{"formula": "Lu2ZrO5", "sg": "C2/c, monoclinic", "case": "neutral V_Lu", "xc": "DFT-r2SCAN", "vacancy-induced Δμ_tot [μB]": 1}